DFT results

[a fit to the RPA's screening (on r²SCAN's bands)] double perovskite strontium aluminum tantalate (space group No. 225): inverse screening length = 1.47 Å⁻¹
[a fit to the RPA's screening (on r²SCAN's bands)] ZnBiO2Cl (space group No. 11): inverse screening length = 1.30 Å⁻¹
[a fit to the RPA's screening (on r²SCAN's bands)] BaCu2SnS4 (space group P3121): inverse screening length = 1.23 Å⁻¹
[a fit to the RPA's screening (on r²SCAN's bands)] Bi2MoO6 (space group Pca21): inverse screening length = 1.37 Å⁻¹
[a fit to the RPA's screening (on r²SCAN's bands)] Mg3SrGeN4 (space group No. 8): inverse screening length = 1.33 Å⁻¹
[a fit to the RPA's screening (on r²SCAN's bands)] Ca2Li3SbO6 (space group No. 12): inverse screening length = 1.40 Å⁻¹
[a fit to the RPA's screening (on r²SCAN's bands)] Ag2InGaTe2Se2 (space group C2): inverse screening length = 1.17 Å⁻¹
[a fit to the RPA's screening (on r²SCAN's bands)] ZnCd2MgSe4 (space group No. 82): inverse screening length = 1.18 Å⁻¹